First-principles data

| compound | symmetry | case | theory | IP [eV] |
|---|---|---|---|---|
| hafnium germanate (HfGeO₄) | Cmmm | (131)-oriented surface | r2SCAN | 6.92 |